Calculated properties

According to r²SCAN, a Ti-for-Hf substitution next to a N interstitial (Ti_Hf–N_i) in monoclinic hafnium dioxide (space group P21/c, #14) (q = -1, 3-fold coordinated O site, host O–Hf bond lengths 2.04–2.14 Å) (remark: such values missed their lab check) has an initial-state shift in O 1s core-electron binding energy (ΔCEBE) from its perfect-crystal value, for a single atom 3.2 Å from the defect center of -0.54 eV, an initial-state O 1s core-level binding-energy shift relative to the perfect crystal (single atom 3.4 Å from the defect center, lower value of the 2 inequivalent sites at that distance) of -0.27 eV, an average initial-state O 1s core-level shift (CLS, binding-energy scale) from pristine bulk for 2 atoms in the shell 3.4 Å from the defect center, higher in value of the shell's 2 environments of -0.18 eV and an initial-state shift in O 1s core-electron binding energy (ΔCEBE) from its perfect-crystal value, for a single atom 3.7 Å from the defect center of -0.10 eV.
According to r²SCAN, an Al-for-Zr substitution next to a Ga-for-Zr substitution (Al_Zr–Ga_Zr) in monoclinic zirconium oxide (space group P21/c, #14) (charge state 0) (remark: such values missed their lab check) has an initial-state shift in O 1s core-electron binding energy (ΔCEBE) from its perfect-crystal value, for a single atom 0.6 Å from the defect center of 1.73 eV, an initial-state shift in O 1s core-electron binding energy (ΔCEBE) from its perfect-crystal value, for a single atom 1.1 Å from the defect center of 2.16 eV, an initial-state O 1s core-level binding-energy shift relative to the perfect crystal (single atom 2.5 Å from the defect center, lower value of the 2 inequivalent sites at that distance) of -0.20 eV, an O 1s BE(defective) − BE(pristine), initial state only, single atom, higher-valued of 2 kinds of site at 2.5 Å from the defect centre of 0.01 eV, an initial-state chemical shift of the oxygen 1s binding energy, referenced to the perfect host, for the atom with the 3rd highest value among 3 distinct kinds located 3.0 Å from the centre of the defect of -0.47 eV and an oxygen 1s initial-state chemical shift in binding energy, referenced to the perfect lattice, for the atom with the 2nd highest value among 3 distinct kinds lying 3.0 Å from the centre of the defect of -0.28 eV.